Computed values

Compound  Space group  Functional  Result
Zr2P3S  P4mm  DFT-r2SCAN  imaginary part of the interband dielectric function at 0.5 eV 8.6; imaginary part of the interband dielectric function at 0.75 eV 7.8; imaginary part of the interband dielectric function at 1 eV 11; imaginary part of the interband dielectric function at 1.25 eV 13; imaginary part of the interband dielectric function at 1.5 eV 15; imaginary part of the interband dielectric function at 2 eV 23
ZnPd2Mg3  No. 123  DFT-r2SCAN  ratio of absorption cross-section to particle volume for a small sphere suspended in water at wavelengths of 400 to 700 nm 18 μm²/μm³; ratio of absorption cross-section to particle volume for a small sphere suspended in water at wavelengths of 700 to 1350 nm 2.5 μm²/μm³
TiCu5Au6  Immm  DFT-r2SCAN  lightness in the CIE L*a*b* color space 87; a* -2; color parameter b* 3; CIE 1976 a,b chroma 4
RhMgBa3O6  No. 167  DFT-r2SCAN  Pugh ratio (K/G) 2.18; longitudinal acoustic velocity 5.26 km/s; shear wave velocity 2.81 km/s; average sound velocity 3.13 km/s; characteristic Debye temperature Θ 376 K; κph,min 0.98 W/(m K)